First-principles data

We ran DD-PBE0 on HSE06 geometries on Al on La's site next to a vacancy of O in hexagonal La2O3 in P-3m1 (charge -2, spin 1, on the O site with 4 La at a mean 2.39 Å, about C1 symmetry, nucleus: La with 7 O at 2.32 to 2.73 Å, 6.76 Å from the atom with the most spin) (remark: hardly checked against measurements for such a metal; the ground state is unsure; probably depends on the cell's size; the orbital term is left out, and may be large; the isotropic part lacks core polarization) and found that its A_iso(¹³⁹La) is 16.2 MHz and its anisotropic HF constant b of ¹³⁹La (defined by A∥ = a + 2b) is -0.29 MHz.